At the r2SCAN+rVV10 level, a short-circuited TaN(111)/Hf0.5Zr0.5O2(001)/TaN(111) capacitor with a polar Pca2_1 film and Ta-terminated electrodes (8 cation planes thick, ordered alloy, rock-salt TaN strained to fit the film, abrupt single-domain model, polarization counted from cubic fluorite, with 1 O removed for each outermost cation at its top interface, polarized toward the top interface, planes counted from the interface that the polarization points away from) (remark: not checked against measurements; an electrode reconstructed) shows a density of states at the Fermi level in cation plane 7 of 0.044 per eV per cation and a density of states at the Fermi level in cation plane 8 of 0.25 per eV per cation.
At the r2SCAN+rVV10 level, the Ir(111)/wz-Al0.67Sc0.33N(0001)/Ir(111) heterostructure under short-circuit conditions (8 cation planes thick, ordered alloy with zigzag chains of the rarer cation, fcc Ir strained to fit the film, abrupt single-domain model, polarized from bottom to top, with one N vacancy in the outermost layer at the top interface, one per 55 Å², neutral cell, planes counted from the interface that the polarization points away from) (remark: not checked against measurements) shows a density of states at the Fermi level in cation plane 7 of 0.0098 per eV per cation and a density of states at the Fermi level in cation plane 8 of 0.041 per eV per cation.
At the r2SCAN+rVV10 level, a wurtzite-phase ZnO (0001) layer between two grounded C-terminated TiC (111) contacts (8 cation planes thick, rock-salt TiC strained to fit the film, abrupt single-domain model, planes counted from the interface that the polarization points away from) (remark: not checked against measurements; the electrode is strained by up to 5.7%; an electrode reconstructed) shows a density of states at the Fermi level in cation plane 7 of 0.00088 per eV per cation and a density of states at the Fermi level in cation plane 8 of 0.0083 per eV per cation.
According to r2SCAN+rVV10, a shorted capacitor of wurtzite Al0.67Sc0.33N (0001) between Ru(0001) electrodes (8 cation planes thick, ordered alloy with zigzag chains of the rarer cation, hcp Ru strained to fit the film, abrupt single-domain model, with 1/3 N removed for each outermost cation at its top interface, polarized away from the top interface, planes counted from the interface that the polarization points away from) (remark: not checked against measurements) has a density of states at the Fermi level in cation plane 7 of 0.014 per eV per cation and a density of states at the Fermi level in cation plane 8 of 0.052 per eV per cation.
At the r2SCAN+rVV10 level, a zero-bias MIM junction of FE Hf0.5Zr0.5O2(001) (Pca2_1) with W(110) on both sides (8 cation planes thick, ordered alloy, bcc W strained to fit the film, abrupt single-domain model, polarization counted from cubic fluorite, with Mo in place of all the outermost cations and 1 O added for each outermost cation at its top interface, polarized toward the top interface, planes counted from the interface that the polarization points away from) (remark: not checked against measurements) shows a density of states at the Fermi level in cation plane 7 of 0.031 per eV per cation and a density of states at the Fermi level in cation plane 8 of 1.1 per eV per cation.
According to r2SCAN+rVV10, a shorted capacitor of wurtzite Al0.86B0.14N (0001) between N-ended TiN(111) electrodes (8 cation planes thick, ordered alloy with zigzag chains of the rarer cation, rock-salt TiN strained to fit the film, single domain, planes counted from the interface that the polarization points away from) (remark: not checked against measurements; an electrode reconstructed; an interface reacted) has a density of states at the Fermi level in cation plane 7 of 0.00072 per eV per cation and a density of states at the Fermi level in cation plane 8 of 0.0038 per eV per cation.